DFT results

polar orthorhombic (Pca21) HfO2 with La on 6.25% of the cation sites and Nb on 6.25% of the cation sites, (001) film at 0% biaxial strain, one quasi-random Hf28La2Nb2O64 cell, uniform polarization reversal with oxygen crossing the cation planes, through Pbcm | LDA (remark: not checked against measurements) | polarization switching barrier 149.1 meV per formula unit | energy difference between the reversed and initial states at fixed dopant positions 1.2 meV per formula unit | ferroelectric polarization Ps along c, half of the total reversal 2P_s 68.2 μC/cm²
O vacancy near the SiO₂/Si₀.₇₅Ge₀.₂₅(001) interface, with Si₀.₇₅Ge₀.₂₅ strained to Si, 5.7 Å into the amorphous SiO2 from interface 1, total charge 0, reaction: Si-Si + HCl → Si-Cl + H-Si | HSE06 (remark: one path at one site in one model; an end point may not be fully relaxed; may include a change elsewhere in the stack; more than one step, with one saddle converged; the reactants have a lower arrangement; not checked against measurements) | ΔE‡ (forward) 1.39 eV
unsupported 8-cation-layer (011) slab cleaved from ferroelectric o-HfO₂ (Pca21), polar axis ∥ c, surface O-to-Cl exchange (2 Cl per O) at a coverage of 1 exchanged O per 37 Å² on each face | LDA on r²SCAN+rVV10 geometries (remark: not checked against measurements; includes the effect of the field from its faces' net charge; the bare film is only metastable; it may have no barrier to the lower form; only metastable) | reaction energy relative to the bare film per O replaced by 2 Cl, consuming HCl and releasing H₂O (negative if favorable) -2.459 eV
CH3CH2O adsorbed on Ru(0001) precovered with 2.5 acac per nm², 1.59 nm² cell, acac: acetylacetonate | RPBE//rev-vdW-DF2 (remark: the same calculation in rev-vdW-DF2 missed its lab check on clean surfaces; an adsorbed state may be short-lived) | formation energy referenced to gas-phase CH₄, H₂O and H₂ 2.29 eV
fluorinated anatase TiO2(001), with 4.7 terminal F per nm², after adsorbing 1.6 HF per nm², removal of one surface atom as H2O(g), 1.28 nm² cell | r²SCAN+rVV10 (remark: not checked against measurements; a rebuilt layer, which a real surface needn't reach; an upper bound) | E_rem, lowest value among the sites found, any ligands sourced from the surface 1.37 eV
hexagonal La₂O₃, C incorporated on the O sublattice, spin state with total moment 1 μB for defect charge +5 and 0 μB for defect charge +4, metastable form of the defect at charge +4 | HSE06 (remark: one charge is never the lowest (negative U); an unsure charge correction) | mass-weighted atomic displacement between the relaxed +5 and +4 charge states 2.78 amu^½ Å | largest atomic displacement between the +5 and +4 charge states 0.24 Å
bilayer of H-MoSeTe (Se-Mo-Te from the bottom) in AbA BcB stacking, site letters run upward through the stack, cations lowercase and anions uppercase | r²SCAN+rVV10 (remark: not checked against measurements) | potential step (top vacuum minus bottom vacuum) 1375.3 mV | interlayer charge transfer (electrons moved from the lower to the upper layer) 6.51 ×10¹² cm⁻²
B solute at the Σ5(001) twist GB in bcc W, interstitially segregated, 1.99 solute atoms per square nanometre | PBEsol + spin-orbit coupling + Landauer transport (remark: the same calculation in r2SCAN missed its lab check on pure metals' clean boundaries; may not be converged) | impurity-induced excess boundary resistance (resistance × area) -0.12 fΩ m² | specific resistance (resistance × area) 2.14 fΩ m² | mean reflection coefficient for electrons 63.5 % | G/A (Landauer) 0.2974 ×10¹⁵ S/m²